compound & symmetry & system & theory & result \\
\hline
CrB-type tungsten monoboride & - & - & AM05 & average DOS within approximately ±0.2 eV of the Fermi level 0.403 states/eV per atom; avg. Fermi velocity v$_{F}$ 6.517 10⁵ m/s \\
HfTi3P2 & I4mm & - & PET-OMat-S (machine-learned potential) & formation enthalpy -1.08 eV/atom \\
CdHg2ZnS4 & P3m1 & - & DFT (r2SCAN) & formation enthalpy -0.55 eV/atom \\
triclinic C$_{18}$H$_{12}$CuS$_{12}$ & P$\bar{1}$ & under biaxial strain of +1.5% in the (010) plane & PBEsol+D3(BJ) & average DOS within approximately ±0.4 eV of the Fermi level 0.139 states/eV per atom \\
triclinic C$_{18}$H$_{14}$O$_{2}$Se$_{2}$ & P$\bar{1}$ & under biaxial strain of -0.75% in the (010) plane & r²SCAN+rVV10+SOC & calculated band-gap energy 0.66 eV \\
Ga4AlInN6 & Cmmm, No. 65 & -0.8% uniaxial strain along [001] & DFT (PBEsol) & lowest optical-branch frequency at the BZ center (negative for an imaginary mode) 114.6 cm-1 \\
triclinic C$_{6}$H$_{6}$N$_{2}$O$_{2}$Te & P$\bar{1}$ & - & HSE06+D3(BJ) & calculated lowest direct band-gap energy E$_{dir}$ 3.043 eV; reciprocal of the direction-averaged inverse hole effective mass 2.100 m₀ \\
SiSn & P63/mmc & - & DFT (r2SCAN) & calculated band-gap energy 0.00 eV \\